When calcium on the aluminum site (Ca(Al)) in sapphire (Al2O3) (charge +1, spin 1, about C1 symmetry, nucleus: Ca with 6 O at 2.08 to 2.29 Å, part of the defect, 4.08 Å from the atom with the most spin) is calculated with HSE06 (remark: the isotropic part lacks core polarization), the smallest principal ⁴³Ca hyperfine interaction constant by absolute value is -8.19 MHz, the principal ⁴³Ca hyperfine coupling of middle magnitude is -11.8 MHz and the ⁴³Ca hyperfine tensor eigenvalue of largest absolute value is -15.0 MHz.